Compound; Space group; System; Theory; Density of states within about 0.2 eV of the Fermi level [states/eV per atom]
Pd₂Pt₃; R3̄m, No. 166; -; SCAN; 1.738
Pt₂PdNiGe₄; Pm, No. 6; at p = 6 GPa; PBE; 0.292